## interstitial H atom near the interface of Al₀.₂₅Ga₀.₇₅N strained in-plane to GaN(0001), 2.7 Å into the GaN from interface 1, the Ga face, (0001), of GaN against Al0.25Ga0.75N, bonded to 1 Ga + 1 N at charge +1, bonded to 3 Ga at charge -1
DFT (r2SCAN) results
remark: one site in one model; the same calculation in HSE06 missed its lab check
transition level above valence band of GaN (+1/-1): 2.24 eV

## an O vacancy near the interface of Al2O3 on GaN(0001), 3.2 Å into the amorphous Al2O3 from interface 2, the N face, (000-1), of GaN against Al2O3, at a site bonded to 3 Al
HISS results
remark: one site in one model; the glass itself may hold the carrier; the same calculation in HSE06 missed its lab check
transition level above valence band of GaN (+1/0): 3.70 eV

## V_O near the SiO₂/GaN interface on the polar faces of GaN, amorphous SiO₂ on GaN(0001) (Ga face), interface no. 1, 4.4 Å from the interface into the SiO₂, site with 2 Si nearest neighbours
HISS results
remark: one site in one model; one charge is only metastable; the defect moves or rebonds away from this site; not converged with the cell's size; the same calculation in HSE06 missed its lab check
transition level above valence band of GaN (+2/0): 4.22 eV

## a Si dangling bond (backed by three N) with P in place of the Si near the interface of Si3N4 on the polar faces of GaN, 1.0 Å into the amorphous Si3N4 from interface 2, the N face, (000-1), of GaN against Si3N4
DFT (r2SCAN) results
remark: one site in one model; a metastable level in HSE06; the glass itself may hold the carrier; a nearby site is lower; a lower state of another sort isn't counted; the same calculation in HSE06 missed its lab check
transition level above valence band of GaN (+2/+1): 0.77 eV

## N dangling bond (backed by three Ga) with O in place of the N near the interface of Al2SiO5 on GaN(0001), in the GaN, 1.2 Å away from interface 2 with Al₂SiO₅, nitrogen face (0001̄)
TASK results
remark: one site in one model; the same calculation in HSE06 missed its lab check
transition level above valence band of GaN (+1/0): 0.20 eV